Calculated properties

Q: What does HSE06 on r²SCAN geometries give for an In atom (with a share of the trapped electrons; neighbours O at 2.13, 2.19, 2.20 and 2.31 Å; nearest metal Zn at 2.52 Å; 3.7 Å from the defect) at an O vacancy holding one H (charge -1; as H on metal; the missing O was bonded to 1 In, 2 Ga and 1 Zn; nearest metals Ga at 1.8 Å, In at 2.5 Å, Ga at 2.5 Å, Zn at 2.7 Å and Zn at 2.9 Å) in amorphous InGaZnO4 of low density (5.53 g/cm³) (remark: such values missed their lab check, which had only other elements; a learned potential made the glass; it may ionize in a larger cell; metals trap two of the electrons, and in HSE06 such forms are almost never as stable as charge +1; includes a lasting rearrangement of the glass)?
A: The ¹¹⁵In C_Q is -328 MHz and the quadrupolar asymmetry parameter η$_Q$ is 0.18.